First-principles data

Formula & Space group & Case & Method & Remark & Result \\
\hline
La-Cu-In compound La₂CuIn₇ & P4mm & neutral In vacancy (V(In)) (site 3 of 5), 30-atom cell, from the pure elements & HSE06 & doubtful: it includes the strain energy of another functional's geometry & formation energy E_f -0.40 eV \\
Ru2CoNi & R-3m & (11-20) surface, 5.2 Å film & r2SCAN & - & density of electronic states g(E) within roughly 0.2 eV on either side of the Fermi level 1.287 states/eV per atom; spin polarisation in the vicinity of the Fermi level -9.79 %; maximum spin magnetic moment on a single atom 2.026 Bohr magnetons \\
Ti2VSe6 & C2/m & - & rVV10 & without LO-TO splitting & maximum zone-center phonon frequency (no LO-TO splitting) 279 cm^-1 \\
NaSi3Ge3 & Cmc21 & - & HSE03 & - & volume 20.4 Å3/atom \\
Co-Pt-Ni compound Co₂Pt₅Ni₅ & C2/m & substitutional Ag impurity at the Pt site (Ag(Pt)) (next to 8 Ni and 4 Pt), 1 in 15 & PET-OMat-S (machine-learned potential) & - & substitution energy E_sub 0.70 eV \\
Ta-Au-Cu compound TaAu₂Cu & P4mm & - & PBEsol & - & E_f -0.03 eV/atom \\
CsAuZnSe2 & Cmme & - & rev-vdW-DF2 & - & computed largest eigenvalue gap in the neighborhood of the Fermi level 1.533 eV; computed energy gap between occupied and unoccupied states 1.533 eV \\
CdSn₄Te₅ (cadmium tin telluride) & I4/m & (1 0 0) face, 19.7 Å film & optB86b-vdW & - & workfunction 4.39 eV \\